DFT results

1. Li4In2Al2Se3S5 in P1: r2SCAN (remark: doubtful) directional harmonic mean hole mass ⟨1/mh*⟩⁻¹ 0.744 m₀
2. Ag2Li2TiS4 in Aem2: HSE06 (remark: doubtful: it includes the strain energy of another functional's geometry) ΔE vs. I-42m order -15.68 meV atom⁻¹